Formula; System; Method; Remark; Result
gaseous C2H3; name: vinyl radical; ωB97X-D3(BJ); -; "zero-point energy 1.003 eV; lowest normal-mode frequency (harmonic) 716 cm⁻¹; maximum harmonic vibrational wavenumber 3259 cm⁻¹"
gaseous AlCl3(PMe3)⁺; doublet, cation of: trichloro(trimethylphosphine)aluminium; ωB97X-D3(BJ); -; zero-point energy 3.244 eV
gaseous SnF4(CO)⁺; doublet, in loosely held pieces, cation of: carbonyltetrafluorotin; ωB97X-D3(BJ); DFT may falsely share the charge between the ion's pieces; "zero-point energy 0.400 eV; maximum harmonic vibrational wavenumber 2187 cm⁻¹"
gaseous SOF2; name: thionyl fluoride; ωB97X-D3(BJ); -; zero-point energy 0.266 eV
gaseous Ru(CO)5⁺; doublet, cation of: pentacarbonylruthenium; ωB97X-D3(BJ); -; zero-point energy 1.137 eV
gaseous Al(iBu)Cl2⁻; doublet, anion of: dichloro(isobutyl)aluminium; ωB97X-D3(BJ); -; zero-point energy 3.380 eV
gaseous P(OMe)3; name: trimethoxyphosphine; ωB97X-D3(BJ); -; zero-point energy 3.530 eV
gaseous Si(iBu)F3⁻; doublet, anion of: trifluoro(isobutyl)silane; ωB97X-D3(BJ); the ion is at best metastable; zero-point energy 3.530 eV
gaseous PMe2(SMe); name: (methanethiolato)dimethylphosphine; ωB97X-D3(BJ); -; zero-point energy 3.152 eV
gaseous CF3O⁺; triplet, much stretched, cation of: trifluoromethoxy radical; ωB97X-D3(BJ); DFT may falsely share the charge between the ion's pieces; "zero-point energy 0.414 eV; lowest normal-mode frequency (harmonic) 172 cm⁻¹; maximum harmonic vibrational wavenumber 1591 cm⁻¹"
gaseous CuCl(SMe2); name: chloro(dimethyl sulfide)copper; ωB97X-D3(BJ); -; zero-point energy 2.163 eV
gaseous Y(EtCp)3⁺; doublet, cation of: tris(ethylcyclopentadienyl)yttrium; ωB97X-D3(BJ); -; zero-point energy 11.560 eV